When a neutral missing Cd atom (v_Cd) in CdZn₂Se₃ in #186 (48-site supercell, all Δμ = 0 relative to the elemental phases) is calculated with r2SCAN (remark: doubtful), the E_form is 3.28 eV.
When a neutral S vacancy (site 1 of 2) in InS in R3m (28-atom cell, S-rich) is calculated with PBE+D3(BJ), the E_form is 2.35 eV.
When a neutral C vacancy in YC6 in P63/mmc (42-atom cell, C-rich) is calculated with r2SCAN (remark: doubtful: it includes the strain energy of another functional's geometry), the E_form is 1.88 eV.
When a neutral missing P atom (v_P) in B₆P in #166 (P-rich case, periodic cell with 28 atoms) is calculated with PBE, the E_form is 6.34 eV.
We ran PBE on a neutral Al antisite on the Ga site (Al_Ga) (next to 3 As and 1 Sb) in Ga₂Al₃As₃Sb₂ in #1 (30-site supercell, all Δμ = 0 relative to the elemental phases) and found that its E_form is -0.21 eV.
When a neutral As antisite on the Al site (As_Al) (site 2 of 4) in Al₄BAs₅ in #160 (40-site supercell, all Δμ = 0 relative to the elemental phases) is calculated with LDA (remark: doubtful: it includes the strain energy of another functional's geometry), the E_form is 1.95 eV.
When a neutral Se antisite on the Hg site (Se_Hg) (next to 4 Se) in Hg₃Zn₃Se₅Te in #156 (36-site supercell, all Δμ = 0 relative to the elemental phases) is calculated with PBEsol, the E_form is 1.35 eV.
When a neutral Se interstitial in Nb2Se3 in P-1 (30-atom cell, Se-rich) is calculated with PBE, the E_form is 3.08 eV.
We ran PBE on a neutral Ga antisite on the Al site (Ga_Al) (next to 1 As and 3 Sb) in GaAl₂As₂Sb in #156 (24-site supercell, all Δμ = 0 relative to the elemental phases) (remark: doubtful: it includes the strain energy of another functional's geometry) and found that its E_form is 0.07 eV.
We ran PBE on a neutral missing Ta atom (Va_Ta) in VTaC₂ in #166 (28-site supercell, all Δμ = 0 relative to the elemental phases) and found that its E_form is 4.15 eV.
When a neutral Ta antisite on the Nb site (Ta_Nb) in MgTaNbO₆ in #102 (36-site supercell, all Δμ = 0 relative to the elemental phases) is calculated with LAK (remark: doubtful: it includes the strain energy of another functional's geometry), the E_form is -0.81 eV.
When a neutral B interstitial (Bᵢ) in BP in #187 (P-rich case, periodic cell with 36 atoms) is calculated with PBE (remark: doubtful: it includes the strain energy of another functional's geometry), the E_form is 2.48 eV.